Computed values

When WSnO5 (Pm) (biaxially strained by -0.5% in the (001) plane) is calculated with PBEsol (remark: doubtful), the electron band mass is 0.48 m_0.